DFT results

BaPbHgO₂Br₂ (No. 8); DD-r2SCANH; computed band-gap energy: 4.70 eV
Zr₄MoCN₄ (No. 44); r2SCAN meta-GGA (remark: doubtful: it includes the strain energy of another functional's geometry); formation energy per atom: -1.52 eV atom⁻¹
In₄Ga₃AlSb₈ (No. 115); r2SCAN+rVV10; computed band-gap energy: 0.20 eV
orthorhombic calcium zirconium oxide (No. 62), at 4 GPa; HSE06 hybrid DFT; computed band-gap energy: 5.74 eV
UPt₄B (No. 191); PET-OMat-S (machine-learned potential); V/N: 16.5 A^3/atom
Sn₃Ge₇Si₂ (No. 8); GFN1-xTB (tight binding) (remark: without LO-TO splitting); highest Γ-point phonon frequency: 329 cm^-1
C2H6N10S2 (P-1); HSE06+D3(BJ); computed lowest direct band-gap energy E_dir: 3.476 eV
Zn₄O₃Te (No. 121); HSE06 hybrid DFT; computed lowest direct band-gap energy E_dir: 1.426 eV
Mg4IrCu3 (P4/mmm); DFT (PBEsol); V/N: 14.9 A^3/atom
AuSn2Sb3 (Cc); DFT (PBEsol); formation energy per atom: 0.03 eV atom⁻¹
UTi₂ (No. 227); SevenNet-0 (machine-learned potential); lowest optical-branch frequency at the BZ center (negative for an imaginary mode): -120.9 cm^-1
C₆H₆O₄ (No. 4), at 2 GPa; optB88-vdW; effective mass of electrons: 2.01 m_e
NiZrO3 (R-3); HSE12s; computed band-gap energy: 5.63 eV
Ta6W5Co (Immm); HSE06 hybrid DFT; V/N: 16.4 A^3/atom
Ni₇Cu₂ (No. 162), at 8 GPa; r2SCAN meta-GGA; D(E) averaged from about 0.2 eV below to about 0.2 eV above E_F: 1.058 states/eV per atom; electron spin polarization in an energy window around E_F: -70.37 %; maximum spin magnetic moment on a single atom: 0.686 μB
Y2ScInN (P4/mmm); revTPSS; formation energy per atom: -1.12 eV atom⁻¹
Sc6C3N2 (R-3m); r2SCAN meta-GGA; G_Hill: 47.44 GPa; aggregate Young's modulus Y (VRH): 126.2 GPa; elastic constant C11: 181.8 GPa; elastic constant C12: 112.0 GPa; elastic constant C13: 92.22 GPa; elastic constant C33: 163.9 GPa
Sn₃S (No. 25); PET-MAD-S 1.6 (machine-learned potential); V/N: 27.3 A^3/atom
SrIrNi (No. 74), +0.8% uniaxial strain along [100]; HSE06 hybrid DFT; V/N: 17.8 A^3/atom
Ge₅Si₈C (No. 160), -1% biaxial strain in the (0001) plane; r2SCAN+rVV10; D(E) averaged from about 0.4 eV below to about 0.4 eV above E_F: 0.060 states/eV per atom
InSb (P63/mmc), at 1 GPa; DFT-LDA (remark: doubtful); average Fermi velocity: 8.543 10⁵ m/s
MnPdNiGa (No. 119), +2% biaxial strain in the (001) plane; DFT-LDA; magnetic moment per atom: 0.98 Bohr magnetons per atom
Co₂PtPd (No. 123), +1% uniaxial strain along [001]; DFT (PBEsol); a-axis lattice constant: 2.637 Å; unit-cell edge length c: 14.78 Å; theoretical density: 13.55 g/cc; average nearest-neighbor distance: 2.621 Å; minimum distance from Co to its nearest neighbors: 2.618 Å; maximum distance from Co to its first-shell neighbors: 2.637 Å
RuCu₃Al₆ (No. 156), +3.6% shear strain between [1-100] and [0001]; HSE06 hybrid DFT; D(E) averaged from about 0.2 eV below to about 0.2 eV above E_F: 0.169 states/eV per atom; ΔE vs. the undeformed cell: 4.651 meV per atom; σ_shear: 2.694 GPa